First-principles data

SCAN predicts that zinc-blende Si0.5Ge0.5 has a formation enthalpy of 0.03 eV atom⁻¹.